Computed values

1. rock-salt MgO with 1 Sc for Mg and 1 N for O in 16 formula units, lowest arrangement found, stress-free, space group I4mm, pseudocubic axes a ≤ b ≤ c: PBEsol on r2SCAN+rVV10 geometries (remark: not checked against measurements) site-averaged aa component of the O Born effective charge tensor -2.06 e, average O Born charge Z* parallel to b -2.06 e, mean cc component of the Born effective charge tensor of O -2.03 e, site-averaged aa component of the N Born effective charge tensor -2.04 e, average N Born charge Z* parallel to b -2.04 e, mean cc component of the Born effective charge tensor of N -3.02 e